r²SCAN on HSE06 geometries gives a manganese–indium defect pair (Mn_Ga–In_Ga) in GaN (charge +2, spin 1, about C1 symmetry, nucleus: Ga with 4 N at 1.92 to 2.03 Å, 3.19 Å from the atom with the most spin) (remark: the isotropic part lacks core polarization; in a test radical the isotropic part was over 25% off the all-electron value) a ⁶⁹Ga isotropic hyperfine coupling of 26.1 MHz and an axial hyperfine coupling constant b of ⁶⁹Ga (with A∥ = a + 2b) of 2.07 MHz.